Simulation summary

compound	system	method	remark	result
pristine MgO (100) facet	Al atom (bonded to 3 C, and to O of the surface) of intact adsorbed AlMe3, coverage 0.71 per nm²	PBEsol ΔSCF on r²SCAN+rVV10 geometries	not checked against measurements	core-level Al 2p3/2 binding-energy shift (relative to Al bonded to 3 C in gaseous AlMe3) -2.51 eV
bare α-Al2O3(0001)	surface Al atom (bonded to 3 O, and to N of the adsorbate; 0.4 Å above the adsorbate-free surface's top heavy atom) beside intact adsorbed SiMe3(NHSiMe3), coverage 0.73 per nm²	r²SCAN ΔSCF on r²SCAN+rVV10 geometries	its lab check passed, but had no case like this	core-level Al 2p3/2 binding-energy shift (relative to the substrate's own line) -0.31 eV; initial-state part of the Al 2p3/2 shift (relative to the substrate's own line) -0.52 eV; final-state (screening) part of the Al 2p3/2 shift (relative to the substrate's own line) 0.21 eV
pristine RuAl (110) facet	Al atom (bonded to C and 2 Cl, and to 2 Ru and Al of the surface) of intact adsorbed AlMeCl2, coverage 1.00 per nm²	RPBE ΔSCF on r²SCAN+rVV10 geometries	its lab check passed, but had no case like this; at best metastable, as a reacted form is lower	core-level Al 2p3/2 binding-energy shift (relative to the substrate's own line) 1.51 eV
pristine NiAl (110) facet	surface Al atom (bonded to 6 Ni and 3 Al, and to F of the adsorbate; 0.1 Å above the adsorbate-free surface's top heavy atom) beside reacted WF6 (split into F5W (on Al and Ni) and F (on Al)), coverage 1.08 per nm²	PBEsol ΔSCF on r²SCAN+rVV10 geometries	its lab check passed, but had no case like this; other products may be lower	core-level Al 2p3/2 binding-energy shift (relative to the substrate's own line) 0.47 eV
pristine AlN (10-10) facet	surface Al atom (bonded to 3 N, and to C of the adsorbate; level with the adsorbate-free surface's top heavy atom) beside intact adsorbed AlMe2Cl, coverage 1.08 per nm²	r²SCAN ΔSCF on r²SCAN+rVV10 geometries	its lab check passed, but had no case like this; at best metastable, as a reacted form is lower	core-level Al 2p3/2 binding-energy shift (relative to the substrate's own line) 0.78 eV; initial-state part of the Al 2p3/2 shift (relative to the substrate's own line) 0.65 eV; final-state (screening) part of the Al 2p3/2 shift (relative to the substrate's own line) 0.13 eV
bare amorphous InGaZnO4 substrate	Al atom (in CH3AlCl; bonded to C and Cl, and to 2 O of the surface) of reacted AlMe2Cl (split into CH3AlCl (on O) and CH3 (on O)), coverage 0.86 per nm²	HSE06 ΔSCF on r²SCAN+rVV10 geometries	not checked against measurements; one small patch, and a learned potential made the glass; other products may be lower	core-level Al 2p3/2 binding-energy shift (relative to Al bonded to 2 C and Cl in gaseous AlMe2Cl) -0.67 eV
α-cristobalite SiO2(101) with 4.9 single silanols per nm²	Al atom (in C12H31AlN3; bonded to 3 N, and to O of the surface) of reacted Al(NEt2)3 (turned into C12H31AlN3 (with H from the slab, on O)), coverage 0.61 per nm²	HSE06 ΔSCF on r²SCAN+rVV10 geometries	not checked against measurements; other products may be lower	core-level Al 2p3/2 binding-energy shift (relative to Al bonded to 3 N in gaseous Al(NEt2)3) 0.58 eV
gaseous triisopropylaluminium (Al(iPr)3)	Al atom (bonded to 3 C), isolated molecule	RPBE ΔSCF on r²SCAN+rVV10 geometries	its lab check passed, but lacked some of these elements	core-level Al 2p3/2 binding-energy shift (relative to Al bonded to 3 Cl in gaseous AlCl3) -3.76 eV
Mo(110), with half a layer of O in threefold hollows (2×1)	Al atom (in C4H10AlO; bonded to O and C, and to 2 O of the surface) of reacted AlMe2(OiPr) (split into C4H10AlO (on Mo and O) and CH3 (on Mo)), coverage 0.89 per nm²	RPBE ΔSCF on r²SCAN+rVV10 geometries	not checked against measurements; other products may be lower	core-level Al 2p3/2 binding-energy shift (relative to Al bonded to O and 2 C in gaseous AlMe2(OiPr), after adding the adsorbate-free surface's work function) -0.35 eV